Calculated properties

## the gas-phase reaction TaF4(NEtMe) → TaHF4 + MeN=CHMe
transition-state theory on PBE0-D3(BJ) results
remark: not checked against measurements; the saddle lies below the separated products
log10(k∞/s⁻¹) at 200 °C: -6.3
log10(k∞/s⁻¹) at 300 °C: -2.9
log10(k∞/s⁻¹) at 400 °C: -0.5